Simulation summary

mBJ gives Ni2SbP3 in Pc a calculated TB-mBJ bandgap of 0.50 eV.
mBJ predicts that LuSF in P4/nmm has a calculated TB-mBJ bandgap of 2.65 eV.
mBJ predicts that AuSBr in P2$_{1}$/c has a calculated TB-mBJ bandgap of 1.18 eV.
mBJ gives CsMoTc2As3 in P21/m a calculated TB-mBJ bandgap of 0.05 eV.